Computed values

Hf2ZrNi4Sb4 (space group I-42m)
functional: r2SCAN
frequency of the strongest IR mode: 221 cm⁻¹
intensity of the strongest IR band: 809 km/mol
total integrated IR intensity: 2414 km/mol
ω_LO,max: 258 cm⁻¹

La2SeS2 (space group P-3m1)
functional: r2SCAN+rVV10 and r2SCAN
frequency of the strongest IR mode: 240 cm⁻¹
intensity of the strongest IR band: 1316 km/mol
total integrated IR intensity: 2343 km/mol
ω_LO,max: 316 cm⁻¹

Au3F8 (space group P21/c)
functional: r2SCAN+rVV10 and HSE06
frequency of the strongest IR mode: 581 cm⁻¹
intensity of the strongest IR band: 511 km/mol
total integrated IR intensity: 1821 km/mol
ω_LO,max: 635 cm⁻¹

InZnAgF6 (space group P-31c)
functional: r2SCAN
frequency of the strongest IR mode: 341 cm⁻¹
intensity of the strongest IR band: 658 km/mol
total integrated IR intensity: 1730 km/mol
ω_LO,max: 492 cm⁻¹